Calculated properties

Within hybrid DFT (HSE06), CuPt-ordered Ga2AsP in R3m is found to have a volume of 21.6 Å³ per atom.
Within DFT-PBEsol, CsThIr4Ge4 in P4/nmm is found to have a volume of 21.1 Å³ per atom.
Nd8Ni4O17 in I41/amd was studied in r2SCAN+U, where its volume equals 12.5 Å³ per atom.
the Zr-Pd-Sn compound Zr$_6$Pd$_7$Sn$_{10}$ in C222 was studied in DFT (r2SCAN), where its volume equals 21.9 Å³ per atom.